DFT results

Au4Zn4Sn (I4/m) was studied in r2SCAN meta-GGA, where its density of states at the Fermi level equals 0.30 per eV per atom.
Rh4InSn6 (I-42m) was studied in r2SCAN meta-GGA, where its 11 component of the elastic stiffness tensor in Voigt notation equals 185 GPa, its 12 component of the elastic stiffness tensor in Voigt notation equals 69.5 GPa, its 13 component of the elastic stiffness tensor in Voigt notation equals 79.4 GPa, its 33 component of the elastic stiffness tensor in Voigt notation equals 201 GPa, its 44 component of the elastic stiffness tensor in Voigt notation equals 55.7 GPa and its 66 component of the elastic stiffness tensor in Voigt notation equals 20.9 GPa.
Y2TaMnSi2 (P-4m2) was studied in r2SCAN meta-GGA, where its real permittivity ε′ at 633 nm equals 5.7 and its imaginary part of the dielectric constant at a wavelength of 633 nm equals 15.
La2CoRhN (P4/mmm) was studied in r2SCAN meta-GGA, where its worst-axis resistivity scaling figure of merit ρ0 × λ equals 45.5 ×10⁻¹⁶ Ω m².